Compound	Case	Method	Remark	Result
N on O's site in amorphous In-Zn oxide (In:Zn = 5:1)	at an O site originally bonded to In at 2.04 Å, In at 2.11 Å, In at 2.15 Å, Fermi level at the conduction band minimum, against ½N2 and ½O2	r²SCAN	a learned potential made the glass; not checked against measurements, and a related check on crystals missed; one site in one model; the holes would rather be in the valence band	formation energy (charge +1) 5.37 eV
O2 interstitial in amorphous In-Ga oxide with a cation ratio of In:Ga = 1:1	at a void-edge site hosting molecular O2 (S = 1) at q = 0, neither O coordinated to a metal, E_F = E_C, O2 gas reference	r²SCAN	a learned potential made the glass; not checked against measurements, and a related check on crystals missed; without dispersion; one site in one model	formation energy (charge 0) 0.36 eV; formation energy (charge -1) 0.25 eV
atomic Ru bound to the carbon-modified Ru(0001) surface (3.9 C adatoms per nm²)	slab cell with a surface area of 1.02 nm²	RPBE//rev-vdW-DF2	the same calculation in rev-vdW-DF2 missed its lab check on clean surfaces; the search may have missed a lower arrangement of the layer	formation energy (against Ru(s)) 1.30 eV; change in adsorption energy from the clean surface (positive if weaker) 0.07 eV
CH3NH/C54-TiSi2(111) (Si-terminated)	-	rev-vdW-DF2	this method missed its lab check	formation energy (against CH4(g), NH3(g) and H2(g)) 0.08 eV
one added water molecule (whole or as two hydroxyls) in amorphous In-Zn oxide (In:Zn = 1:3)	mean over sites beside voids, Fermi level at the conduction band minimum, against water vapour	DD-PBE0	a learned potential made the glass; not checked against measurements, and a related check on crystals missed; without dispersion	formation energy (charge 0, as two hydroxyls) -0.79 eV
Ni(CH2CHCH2)Cp adsorbed on Si-terminated NiSi2(111) precovered with 5.2 I per nm²	slab cell with a surface area of 1.15 nm²	RPBE//rev-vdW-DF2	the same calculation in rev-vdW-DF2 missed its lab check on clean surfaces	formation energy (against Ni(CH2CHCH2)Cp(g)) 0.40 eV
CNH on Ni(111)	-	optB88-vdW//rev-vdW-DF2	the same calculation in rev-vdW-DF2 missed its lab check	formation energy (against CH4(g), NH3(g) and H2(g)) 1.56 eV
HCO adsorbed on Mo(110) already carrying 10.7 F adatoms per square nanometre	slab cell with a surface area of 1.12 nm²	RPBE//rev-vdW-DF2	the same calculation in rev-vdW-DF2 missed its lab check on clean surfaces; the layer rearranges into a higher form than its reference, and a lower one may exist; the layer has a lower arrangement that the search missed	formation energy (against CH4(g), H2O(g) and H2(g)) 1.15 eV; change in adsorption energy from the clean surface (positive if weaker) 0.19 eV
CHC adsorbed on Ni-terminated δ-Ni2Si(100) (axes b < a < c)	-	optB88-vdW//rev-vdW-DF2	the same calculation in rev-vdW-DF2 missed its lab check	formation energy (against CH4(g) and H2(g)) 3.25 eV
CHNH2 adsorbed on Ir(111) already carrying 9.7 F adatoms per square nanometre	slab cell with a surface area of 1.03 nm²	r²SCAN+rVV10//rev-vdW-DF2	the same calculation in rev-vdW-DF2 missed its lab check on clean surfaces	formation energy (against CH4(g), NH3(g) and H2(g)) -0.95 eV; change in adsorption energy from the clean surface (positive if weaker) -1.14 eV
cyclo[C(CHC)CHCHCHCH] adsorbed on Rh(111) precovered with 4.0 CO per nm²	slab cell with a surface area of 1.01 nm²	r²SCAN+rVV10//rev-vdW-DF2	the same calculation in rev-vdW-DF2 missed its lab check on clean surfaces; the slab's lower magnetic state isn't used	formation energy (against CH4(g) and H2(g)) 6.54 eV; change in adsorption energy from the clean surface (positive if weaker) -0.18 eV
chlorine incorporated in place of oxygen in the amorphous InGaZnO4 network	O site originally coordinated by Ga (1.86 Å), Zn (1.97 Å) and In (2.21 Å), E_F at the CBM, referenced to ½Cl2 and ½O2	HSE06	a learned potential made the glass; not checked against measurements; one site in one model	formation energy (charge +1) 2.23 eV